Computed values

According to Meep, on r2SCAN+U with the gap of HSE06, Nb₆V₃O₁₁ (R-3m) has a wire-grid polarizer extinction ratio at 365 nm of 22.6 dB and a wire grid polarizer transmission (365 nm) of 67 %.